* SrGe5Te6 in C2/m: HSE06 electron effective mass 0.13 m0
* CuLi$_{2}$RbS$_{2}$ in I4/mmm: PBEsol (remark: doubtful) electron effective mass 0.44 m0
* TaNaN$_{2}$ in I$\bar{4}$2d: r2SCAN electron effective mass 0.71 m0
* ZnAgRbS$_{2}$ in C2/c: r2SCAN+D3(BJ)-ATM electron effective mass 0.22 m0